Computed values

We ran r2SCAN+rVV10 on C3H4BN2Cl3 (P-1) and found that its calculated band gap is 4.8 eV.
When Sr3Au4Bi2 (C2/m) is calculated with r2SCAN+rVV10, the colour CIELAB (L*) is 78, the colour CIELAB (a*) is -6, the colour CIELAB (b*) is 1 and the colour CIELAB (C*) is 6.
We ran r2SCAN+rVV10 on K4EuP2S8 (Ibam) and found that its electron mass (along c) is 3.5 m_e, its electron mass (along a) is 4.0 m_e and its electron mass (along b) is 12 m_e.
We ran r²SCAN on Ti2Ga3Al4 (C2/m) and found that its resistivity times mean free path along worst axis is 22.6 ×10⁻¹⁶ Ω m².
We ran r²SCAN on CoRh2Ga3 (P4/mmm) and found that its largest spin moment within a sphere is 1.07 μB.
We ran r²SCAN on ordered K0.5Na0.5YF4 (Pmmm) and found that its mean Bader charge (K) is 0.88 e, its mean Bader charge (Na) is 0.92 e, its mean Bader charge (Y) is 2.42 e and its mean Bader charge (F) is -0.83 e.
We ran r²SCAN on Na5TeO6 (C2/m) and found that its mean Bader basin volume (Na) is 8.2 Å³, its mean Bader basin volume (Te) is 8.6 Å³ and its mean Bader basin volume (O) is 16.5 Å³.
When VHCl4 (C2/c) is calculated with r2SCAN+U+rVV10 shifted to the HSE06 gap, the onset of direct absorption at 1 per μm is 2.79 eV, the calculated onset above band gap is 0.00 eV, the onset of direct absorption at 10 per μm is 4.06 eV, the direct absorption at 589 nm is 0.00 per μm and the efficiency of an ideal solar cell 0.5 μm thick by direct absorption is 5.7 %.